Computed values

compound	symmetry	system	theory	remark	result
CoAl	Pm-3m	P trapped at a vacancy of Al, P next to 8 Co and 6 Al	r2SCAN	run without spin, though r2SCAN would give the crystal moments	shortest P-Co distance 2.35 Å; shortest P-Al distance 2.87 Å; distance of P from the nearest ideal Al site (a vacated one) 0.00 Å
Co	P63/mmc, No. 194	P_i diffusion, ferromagnetic, at the highest saddle for diffusion within the (001) plane, P next to 6 Co, host Co displaced off the lattice sites	RPBE	-	shortest P-Co distance 1.97 Å; distance of P from the nearest ideal Co site (a vacated one) 0.98 Å; length of P's hop 1.35 Å